Calculated properties

At the r2SCAN meta-GGA level, triclinic Zr2Co12GaSi6 (P1) (middle dopant pair) shows a shortest distance between the two Ga atoms of 3.751 Å.